crystal  symmetry  theory  result
LiIrS2  P3m1  r2SCAN+rVV10  calculated band gap 1.48 eV
Zn2SnSe4  I-4  HSE06 hybrid DFT  net moment 0.00 μB per atom
Tl2CaGeTe4  I-42m  r2SCAN+rVV10  energy of formation -0.62 eV per atom
honeycomb layered Na3Co2SbO6  -  r2SCAN+U  volume 11.1 Å³ per atom
MgVICl3  C2/m, monoclinic  r2SCAN+U  net moment 0.00 μB per atom
Zn2AlCr3Te8  R-3m  r2SCAN meta-GGA  volume 26.7 Å³ per atom
L10 VPt  -  r2SCAN meta-GGA  energy of formation -0.64 eV per atom
Sr4MnO5  R-3m, rhombohedral  r2SCAN meta-GGA  largest atomic moment 4.30 μB; magnetisation 0.00 T; lead of parallel spins over the best other order -68 meV per magnetic atom